DFT results

Formula & Method & Remark & Adatom migration barrier for hopping in the most favourable direction [eV] \\
\hline
lone Cu adatom on an Sn-doped Cu(100) surface (1/4 of top-layer sites substituted) & r2SCAN+rVV10 & not checked against measurements; the adatom is partly embedded, or the surface buckles under it; the added element's arrangement is assumed & 0.562 \\
single Cu adatom on a single pseudomorphic layer of W on Ru(0001) & DFT-PBEsol & not checked against measurements; the added element's arrangement is assumed & 0.100 \\
isolated Ru adatom on W(110) whose top layer contains Mo at a fraction of 1/4 & RPBE & not checked against measurements; the added element's arrangement is assumed & 0.930 \\
single Ru adatom on fcc Co(111) & RPBE & the same calculation in r2SCAN+rVV10 missed its lab check on barriers & 0.106 \\